DFT results

According to r²SCAN, AgAu4Zn2Al [R-3m, No. 166] has a states at Fermi level with spin-orbit coupling of 0.25 per eV per atom.
According to r²SCAN, WFeB2 [Pnma, No. 62] has a states at Fermi level with spin-orbit coupling of 0.39 per eV per atom and a cohesive energy with spin-orbit coupling of 6.38 eV/atom.
At the r²SCAN level, Sc4Sb3S [Cmmm, No. 65] shows a states at Fermi level with spin-orbit coupling of 0.30 per eV per atom.
According to r²SCAN, Au4InSn2Sb [I4/mmm, No. 139] has a states at Fermi level with spin-orbit coupling of 0.39 per eV per atom.